DFT results

Formula; Space group; Method; Modulus of rigidity (G) [GPa]; Young's modulus E [GPa]
La4SbSe3; I4/mmm, tetragonal; r2SCAN+rVV10; 36; 92